Calculated properties

## Ag2NiSn [P4/nmm, tetragonal], (100)-oriented surface, 8.3 Å film
LDA (VWN) results
remark: doubtful: it includes the strain energy of another functional's geometry
γ_surf: 1.24 J m-2

## ZrSiC2 [R3m, rhombohedral], (11-20)-oriented surface, 8.3 Å film
PET-OMAD-S (machine-learned potential) results
γ_surf: 1.34 J m-2

## indium sulfide (In2S3) [R-3c, rhombohedral], (0001)-oriented surface, 6.0 Å film
PBEsol+D3(BJ) results
remark: doubtful: it includes the strain energy of another functional's geometry
γ_surf: 0.58 J m-2

## tungsten dinitride (WN2) [P63/mmc, hexagonal], (11-20)-oriented surface, 5.9 Å film
SevenNet-0 (machine-learned potential) results
γ_surf: 1.46 J m-2

## CdCrSe2 [R3m, rhombohedral], (11-20)-oriented surface, 8.3 Å film
WC results
remark: doubtful: it includes the strain energy of another functional's geometry
γ_surf: 0.37 J m-2

## lithium bismuthate (LiBiO3) [R-3c, rhombohedral], (11-20)-oriented surface, 10.8 Å film
LDA results
remark: doubtful: it includes the strain energy of another functional's geometry
γ_surf: 1.39 J m-2

## NiCu [P-6m2, hexagonal], (11-20)-oriented surface, 6.2 Å film
optB88-vdW results
remark: doubtful: it includes the strain energy of another functional's geometry
γ_surf: 2.48 J m-2

## GaAlNAs [P3m1, trigonal], (11-20)-oriented surface, 7.1 Å film
PBEsol+D3 results
remark: doubtful: it includes the strain energy of another functional's geometry
γ_surf: 0.45 J m-2